Computed values

| Compound | Symmetry | System | Method | Remark | Magnetic moment per atom [μB/atom] |
|---|---|---|---|---|---|
| Mn4Pd3Ni intermetallic | I4/mmm | - | HSE12s | - | 2.37 |
| MnPd7 | Cmmm | - | GGA-PBEsol | - | 0.60 |
| rhodium iron nickel oxide (RhFeNi2O6) | R3 | R3 configuration, 50% heteroatomic pairs | GGA-PBEsol | doubtful | 0.10 |
| rubidium potassium manganese fluoride (RbKMnF6) | F-43m | noncoplanar tetrahedral spin state | Hartree-Fock | - | 0.00 |
| Tl2MnSiS4 | I-42m | fixed Tl2MnSiSe4 cell | GGA-PBEsol | - | 0.00 |
| WV2O6 | P42/mnm | +1.5% uniaxial strain along [100] | HSE06 | - | 0.44 |
| chromium bismuth telluride (CrBi4Te7) | C2/m | under biaxial strain of -0.8% in the (010) plane | r²SCAN | - | 0.33 |
| MnCo3Te2Se2 | Cmm2 | - | vdW-DF-cx | - | 0.23 |
| radium chromium sulfide (RaCrS2) | P4/nmm | FM spin arrangement | SCAN | - | 1.00 |
| W5Co intermetallic | Cmmm | [100] axis strained uniaxially by -2.25% | GGA-PBEsol | - | 0.25 |
| zircon-type GdVO4 | - | [110] axis strained uniaxially by +1.5% | HSE06 | - | 1.17 |
| cobalt gallium selenide (Co2Ga2Se5) | P-3m1 | fixed Mn2Ga2Se5 cell | HSE06 | - | 0.22 |
| Li2EuGeS4 | I-42m | under biaxial strain of +0.75% in the (100) plane | r²SCAN | - | 0.88 |
| Mn4VFeSi2N2 | I422 | - | r²SCAN | - | 1.02 |
| ordered Ta0.75Nb0.25FeCoGa | P-43m | at 6 gigapascals | BEEF-vdW | - | 0.25 |
| FeO | I4/mmm | on the lattice of FeN | LDA+U | - | 0.00 |
| nickel chromium sulfide (NiCr2S4) | C2/m | - | LDA | - | 0.60 |
| MnCo2Tl3 intermetallic | P4/mmm | - | PBEsol+SOC | - | 0.92 |
| LaErLi2Si2 | P-3m1 | on the lattice of LaErCu2Si2 | GGA-PBEsol | - | 0.46 |
| titanium manganese telluride (TiMnTe4) | P-3m1 | - | MGGAC | - | 0.51 |
| Pd3PtNi6 intermetallic | Cm | Cm configuration, 41% heteroatomic pairs | HISS | - | 0.76 |
| manganese boride (MnB4) | Immm | parallel (FM) spin order | r2SCAN+rVV10 | - | 0.13 |
| VNi3 intermetallic | P63/mmc | fixed VCu3 cell | OFR2 | - | 0.00 |
| Fe3Rh2PdNi6 intermetallic | Pmm2 | - | GGA-PBEsol | - | 1.18 |